Computed values

When inward diffusion of F at the Ni/Si-terminated NiSi(010) surface (axes b < a < c, the most weakly bound atom of an adsorbed layer of 10.4 F atoms/nm² (6 per cell), with the others left on the surface, from its most stable site on the surface to that up to 2.15 Å deep) is calculated with rev-vdW-DF2 (remark: not checked against measurements; metastable, as a structure with a displaced host atom lies lower; the saddle leads to a state with a displaced host atom), the ν_0(300 °C) is 5.6e+12 s⁻¹.